DFT results

DFT-r2SCAN gives Ti9SnO20 (space group No. 12) a density of 4.55 g/cm³, an energy above competing phases of 23 meV/atom and a cohesive energy of 6.55 eV/atom.
DFT-r2SCAN gives RbInTe2 (space group No. 140) a density of 5.05 g/cm³, an energy above competing phases of -65 meV/atom and a cohesive energy of 2.82 eV/atom.
DFT-r2SCAN predicts that Cr4SiSe8 (space group No. 216) has a density of 5.11 g/cm³, an energy above competing phases of 39 meV/atom and a cohesive energy of 3.71 eV/atom.
DFT-r2SCAN gives Mn5Co6As (space group Cmmm) a density of 8.41 g/cm³, an energy above competing phases of 41 meV/atom, a cohesive energy of 4.12 eV/atom and a states at Fermi level of 0.55 per eV per atom.
DFT-r2SCAN gives KGeON (space group No. 29) a density of 3.88 g/cm³, an energy above competing phases of -66 meV/atom and a cohesive energy of 4.26 eV/atom.
r2SCAN+rVV10 predicts that GaAlS3 (space group Cc) has a density of 2.99 g/cm³, an energy above competing phases of 15 meV/atom and a cohesive energy of 4.23 eV/atom.
r2SCAN+rVV10 predicts that Ca4MnTe5 (space group I-4) has a density of 3.47 g/cm³, an energy above competing phases of 287 meV/atom and a cohesive energy of 3.85 eV/atom.
DFT-r2SCAN gives Li6In3Sn (space group P21/m) a density of 4.36 g/cm³, an energy above competing phases of 40 meV/atom, a cohesive energy of 2.35 eV/atom and a states at Fermi level of 0.30 per eV per atom.
DFT-r2SCAN gives C15 SrPt2 a density of 13.28 g/cm³, an energy above competing phases of -74 meV/atom, a cohesive energy of 5.32 eV/atom and a states at Fermi level of 0.67 per eV per atom. Experimentally, SrPt2 (Fd-3m) has a density of 13.65 g/cm³ (Cu2Mg type (C15)).
DFT-r2SCAN gives YHfN2 (space group R-3m) a density of 9.52 g/cm³, an energy above competing phases of -17 meV/atom, a cohesive energy of 6.99 eV/atom and a states at Fermi level of 0.21 per eV per atom.
DFT-r2SCAN predicts that chalcopyrite CuAlSe2 (space group I-42d) has a density of 4.78 g/cm³, an energy above competing phases of -38 meV/atom and a cohesive energy of 3.90 eV/atom. Measurements on it find a density of 4.7 g/cm³ (chalcopyrite).
DFT-r2SCAN gives Hg2ZnTe3 (space group Cc) a density of 7.14 g/cm³, an energy above competing phases of 6 meV/atom and a cohesive energy of 1.85 eV/atom.
r2SCAN+rVV10 predicts that Sc5Se8 (space group No. 12) has a density of 4.47 g/cm³, an energy above competing phases of 78 meV/atom, a cohesive energy of 5.11 eV/atom and a states at Fermi level of 0.36 per eV per atom.
DFT-r2SCAN gives Li6MgSn2 (space group No. 58) a density of 3.13 g/cm³, an energy above competing phases of 38 meV/atom, a cohesive energy of 2.34 eV/atom and a states at Fermi level of 0.11 per eV per atom.
DFT-r2SCAN predicts that InTe (space group No. 225) has a density of 6.67 g/cm³, an energy above competing phases of 85 meV/atom and a states at Fermi level of 0.46 per eV per atom. In the lab, InTe (tetragonal, I4/mcm) shows a density of 6.29 g/cm³.
DFT-r2SCAN gives KCa2LaF8 (space group No. 123) a density of 3.77 g/cm³, an energy above competing phases of 40 meV/atom and a cohesive energy of 5.43 eV/atom.
r2SCAN+rVV10 predicts that LaBi3Te6 (space group No. 11) has a density of 7.14 g/cm³, an energy above competing phases of 27 meV/atom and a cohesive energy of 3.34 eV/atom.
DFT-r2SCAN predicts that Pt3Ge (space group No. 140) has a density of 17.88 g/cm³, an energy above competing phases of 13 meV/atom, a cohesive energy of 5.54 eV/atom and a states at Fermi level of 0.17 per eV per atom.
DFT-r2SCAN predicts that Fe2Co2Ge (space group No. 166) has a density of 8.73 g/cm³, an energy above competing phases of 11 meV/atom, a cohesive energy of 4.70 eV/atom and a states at Fermi level of 0.28 per eV per atom.
r2SCAN+rVV10 predicts that TmBi2O4Cl (space group No. 123) has a density of 8.85 g/cm³ and an energy above competing phases of -74 meV/atom.
DFT-r2SCAN predicts that V2F7 (space group No. 74) has a density of 3.04 g/cm³, an energy above competing phases of 7 meV/atom and a cohesive energy of 4.90 eV/atom.
r2SCAN+rVV10 predicts that ordered Mg0.4Hg0.2Zn0.4Se (space group No. 119) has a density of 5.13 g/cm³, an energy above competing phases of 29 meV/atom and a cohesive energy of 3.07 eV/atom.
r2SCAN+rVV10 predicts that Sc6CoSb2 (space group No. 189) has a density of 4.87 g/cm³, an energy above competing phases of 12 meV/atom, a cohesive energy of 4.65 eV/atom and a states at Fermi level of 0.59 per eV per atom.
DFT-r2SCAN predicts that Ga2CS (space group No. 122) has a density of 4.83 g/cm³, an energy above competing phases of 117 meV/atom and a cohesive energy of 4.33 eV/atom.
DFT-r2SCAN predicts that Ti2Rh6H (space group No. 225) has a density of 10.42 g/cm³, an energy above competing phases of -7 meV/atom, a cohesive energy of 5.54 eV/atom and a states at Fermi level of 0.50 per eV per atom.
DFT-r2SCAN predicts that TiSe5 (space group Cmcm) has a density of 4.80 g/cm³, an energy above competing phases of 5 meV/atom, a cohesive energy of 3.53 eV/atom and a states at Fermi level of 0.01 per eV per atom.
r2SCAN+rVV10 predicts that ordered Cd0.5Zn0.5SnSb2 (space group No. 82) has a density of 5.73 g/cm³, an energy above competing phases of 4 meV/atom and a cohesive energy of 2.70 eV/atom.
r2SCAN+rVV10 gives Rb2Pd3Se4 (space group No. 70) a density of 5.67 g/cm³, an energy above competing phases of -58 meV/atom and a cohesive energy of 3.68 eV/atom.
DFT-r2SCAN gives NdCoSi2 (space group Cmcm) a density of 6.29 g/cm³, an energy above competing phases of -19 meV/atom and a states at Fermi level of 0.47 per eV per atom.
DFT-r2SCAN gives SrAg (space group Cmcm) a density of 5.13 g/cm³, an energy above competing phases of -34 meV/atom, a cohesive energy of 2.62 eV/atom and a states at Fermi level of 0.61 per eV per atom. Experimentally, SrAg (orthorhombic, Pnma) has a density of 5.13 g/cm³ (X-ray diffraction).
DFT-r2SCAN predicts that CaMg3Zn (space group No. 11) has a density of 2.44 g/cm³, an energy above competing phases of 17 meV/atom, a cohesive energy of 1.86 eV/atom and a states at Fermi level of 0.46 per eV per atom.
DFT-r2SCAN gives Cs2BeO2 (space group P21/c) a density of 4.58 g/cm³, an energy above competing phases of -24 meV/atom and a cohesive energy of 4.12 eV/atom.